Calculated properties

- Cu (space group Fm-3m), (311) surface, 8.5 Å film: LDA density of states within about 0.2 eV of the Fermi level 0.282 states/eV per atom
- Sc2InAlGaN5 (space group C2/m, no. 12): SevenNet-l3i5 (machine-learned potential) transverse speed of sound in a polycrystal 3.880 km/s, elastic Debye temperature 582.9 K